DFT results

r2SCAN meta-GGA run on B1 Be2 N4 P1 [I-4, #82] finished: volume per atom = 7 Å^3/atom